Simulation summary

Compound  Space group  Functional  E_form [eV atom⁻¹]
monoclinic MoW6  C2/m  PET-OMat-S (machine-learned potential)  0.00
NaLiO4  P2/m  MACE-MPA-0 (machine-learned potential)  -1.03